{"compound": "hydroxylated α-cristobalite SiO2(101) (single silanols, 4.9 OH/nm²)", "system": "band of the symmetric Hf-O stretch of O bonded to C and Hf (mixed with the O-C stretch of CH3 bonded to O; one mode per cell) at the reacting site after the step O-Hf(OMe)3* + H2O → O-Hf(OH)(OMe)2* + MeOH (earlier: Hf(OMe)4 monomer binds at O-H and loses OMe as MeOH), lateral cell size 1.6 nm²", "method": "DFT (PBEsol)", "remark": "not checked against measurements; the product may have lower forms; less sure, as it couples to atoms that were held", "infrared intensity (per cell, field normal to the surface) [km/mol]": 14}
{"compound": "otherwise H-terminated Si(110)", "system": "band of the antisymmetric Ge-Cl stretch of Cl bonded to Ge (2 modes per cell) at the reacting site after the step GeCl4(g) → GeCl3* + Cl* (at two bonded surface atoms (bare Si and bare Si)), lateral cell size 1.3 nm²", "method": "r2SCAN+rVV10", "remark": "not checked against measurements; the product may have lower forms", "infrared intensity (per cell, field normal to the surface) [km/mol]": 3.8}
{"compound": "GaAs(110) passivated with one OH group on every outermost Ga and one H atom on every outermost As", "system": "band of the Ga-O stretch of OH bonded to Ga (4 modes per cell) at the reacting site after the step O-H* + MoO2Cl2 → O-MoO2Cl* + HCl, lateral cell size 1.4 nm²", "method": "DFT (PBEsol)", "remark": "not checked against measurements; the product may have lower forms", "infrared intensity (per cell, field normal to the surface) [km/mol]": 36}
{"compound": "clean Ru(0001)", "system": "band of the C-C stretch of CH bonded to two C and Ru (mixed with the bend of CH bonded to two C and two Ru; the 4th highest in wavenumber of 4 such; one mode per cell) at the reacting site after the step RuCp2 → C10H9Ru* + H* (RuCp2 dissociates at a C-H bond of a ring), lateral cell size 1.0 nm²", "method": "rev-vdW-DF2", "remark": "not checked against measurements; the product may have lower forms", "infrared intensity (per cell, field normal to the surface) [km/mol]": 1.0}
{"compound": "hydroxylated (111) facet of bixbyite-structured In2O3 with 3.4 bridged OH groups/nm²", "system": "band of the symmetric Mo-O stretch of O bonded to In and Mo (one mode per cell) at the reacting site after the step O-H* + MoO2Cl2 → O-MoO2Cl* + HCl, lateral cell size 1.8 nm²", "method": "DFT (PBEsol)", "remark": "not checked against measurements; noisy force constants; the product may have lower forms; rough, from few k-points", "infrared intensity (per cell, summed over both in-plane directions) [km/mol]": 14}
{"compound": "AlN(10-10) passivated with one NH2 group on every outermost Al and one H atom on every outermost N", "system": "band of the antisymmetric deformation of CH3 bonded to C (mixed with the antisymmetric deformation of CH3 bonded to N; scissor of CH2 bonded to C and N; 5 modes per cell) at the reacting site after the step N-H* + Hf(NEtMe)4 → N-Hf(NEtMe)3* + HNEtMe, lateral cell size 0.9 nm²", "method": "r2SCAN+rVV10", "remark": "not checked against measurements; noisy force constants; the product may have lower forms", "infrared intensity (per cell, field normal to the surface) [km/mol]": 3.6}
{"compound": "hydroxylated m-HfO2(-111) with 2.3 terminal and 2.3 bridging OH groups per nm²", "system": "band of the Hf-O stretch of O bonded to Hf and Mo (mixed with the Hf-O stretch of OH bonded to three Hf; the lower in wavenumber of 2 such; one mode per cell) at the reacting site after the step O-H* + O-MoO2Cl* → (O)2MoO2* + HCl (earlier: MoO2Cl2 binds at O-H and loses Cl as HCl), lateral cell size 1.3 nm²", "method": "DFT (PBEsol)", "remark": "not checked against measurements; other bonds also changed, which the equation doesn't show; the product may have lower forms; less sure, as it couples to atoms that were held", "infrared intensity (per cell, field normal to the surface) [km/mol]": 0.5}
{"compound": "(0001)-oriented β-Si3N4 with 6.0 NH2 and 6.0 NH surface species per nm²", "system": "band of the N-H stretch of weakly hydrogen-bonded NH2 bonded to Hf and Si (the lower in wavenumber of 2 such; one mode per cell) at the reacting site after the step N-H* + HfI4 → N-HfI3* + HI, lateral cell size 1.5 nm²", "method": "DFT (PBEsol)", "remark": "not checked against measurements; the product may have lower forms", "infrared intensity (per cell, field normal to the surface) [km/mol]": 44}
{"compound": "amorphous InGaZnO4 surface with 6.9 OH groups per nm²", "system": "band of the bend of OH bonded to In and Zn (the lower in wavenumber of 2 such; one mode per cell) at the reacting site before the step O-H* + AlMe3 → O-AlMe2* + CH4, lateral cell size 1.2 nm²", "method": "DFT (PBEsol)", "remark": "not checked against measurements; one small patch, and a learned potential made the glass; less sure, as it couples to atoms that were held", "infrared intensity (per cell, field normal to the surface) [km/mol]": 25}
{"compound": "hydroxylated (0001) surface of α-Al2O3 at a bridging OH coverage of 15.3 nm⁻²", "system": "band of the O-H stretch of OH bonded to two Al (the higher in wavenumber of 2 such; 2 modes per cell) at the reacting site before the step O-H* + HfBr4 → O-HfBr3* + HBr, lateral cell size 1.4 nm²", "method": "rev-vdW-DF2", "remark": "not checked against measurements", "infrared intensity (per cell, field normal to the surface) [km/mol]": 20}
{"compound": "Ir(111) surface with a (2×2) overlayer of O in fcc hollows at 0.25 ML coverage", "system": "band of the skeletal bend at C bonded to three C and Ru (mixed with the skeletal bend at CH2 bonded to two C; the highest in wavenumber of 4 such; one mode per cell) at the reacting site after the step Ru(EtCp)2 → C14H17Ru* + H* (Ru(EtCp)2 dissociates at a C-H bond of an ethyl's CH3), lateral cell size 1.0 nm²", "method": "rev-vdW-DF2", "remark": "not checked against measurements; the product may have lower forms", "infrared intensity (per cell, field normal to the surface) [km/mol]": 0.0}
{"compound": "clean W(110)", "system": "band of the bend of CH bonded to two C and Ru (the 2nd highest in wavenumber of 6 such; one mode per cell) at the reacting site after the step RuCp2 → Ru(C5H5)* + C5H5*, lateral cell size 1.1 nm²", "method": "rev-vdW-DF2", "remark": "not checked against measurements; the product may have lower forms", "infrared intensity (per cell, field normal to the surface) [km/mol]": 0.0}
{"compound": "clean Cu(111)", "system": "band of the bend of CH bonded to two C and Cu (mixed with the bend of CH bonded to two C; the 3rd highest in wavenumber of 8 such; 2 modes per cell) at the reacting site after the step RuCp2 → Ru(C5H5)* + C5H5*, lateral cell size 0.9 nm²", "method": "r2SCAN+rVV10", "remark": "not checked against measurements; the product may have lower forms", "infrared intensity (per cell, field normal to the surface) [km/mol]": 0.0}
{"compound": "bare Ge(001)-2×1", "system": "band of the rock of SiH2 bonded to C and Ge (mixed with the rock of CH3 bonded to Si; one mode per cell) at the reacting site after the step SiH3CH3(g) → SiH2CH3* + H* (at the two atoms of one dimer (bare Ge and bare Ge)), lateral cell size 2.6 nm²", "method": "r2SCAN+rVV10", "remark": "not checked against measurements; the product may have lower forms", "infrared intensity (per cell, field normal to the surface) [km/mol]": 0.9}